Simulation summary

## interstitially incorporated Sn in amorphous W50Si20N30, relaxed from the largest voids, site-averaged
DFT-r2SCAN results
remark: a learned potential made the glass
Bader charge of Sn (at the easiest hop's saddle): 0.19 e
Bader volume of Sn (at the easiest hop's saddle): 19.7 Å³
magnetic moment of Sn (at the easiest hop's saddle): 0 μB
distance from Sn to its nearest atom (at the easiest hop's saddle): 2.57 Å

## C1 Ta1 [#225], vacancy-assisted tin migration, substituting for Ta, as a complex with a vacant Ta site
DFT-r2SCAN results
Bader charge of Sn (in the lowest state): 1.81 e
magnetic moment of Sn (in the lowest state): 0 μB
relaxation volume (in the lowest state): 1.9 Å³
shortest Sn-C distance (in the lowest state): 2.20 Å

## am-InGaZnO4 with a surface OH concentration of 6.9 per nm², Sn atom (in Br2HOSn; bonded to O and 2 Br, and to 3 O of the surface) of the adsorbed product of the step O-SnBr3* + H2O → O-SnBr2(OH)* + HBr (earlier: SnBr4 binds at O-H and loses Br as HBr), surface concentration Γ = 0.86 nm⁻²
r2SCAN on r2SCAN+rVV10 geometries results
remark: one small patch, and a learned potential made the glass; the surface is metastable, as it has a lower form; the product may have lower forms
Bader charge of Sn (ground state): 2.26 e
Bader charge of Sn (with the core hole, counting its charge): 2.45 e
adsorbate's gain of Bader electrons with the core hole (which overstates the charge transfer): 0.36

## Ta5N6 [P63/mcm], added Sn atom, having taken the site of one Ta, which it pushed off
DFT-r2SCAN results
Bader charge of Sn: 2.23 e
magnetic moment of Sn: 0 μB
relaxation volume: 13.0 Å³
shortest Sn-N distance: 2.09 Å

## Nb1 Si2 [#180], tin replacing silicon
DFT-r2SCAN results
Bader charge of Sn: -0.11 e
magnetic moment of Sn: 0 μB
relaxation volume: 9.4 Å³
shortest Sn-Si distance: 2.68 Å
shortest Sn-Nb distance: 2.70 Å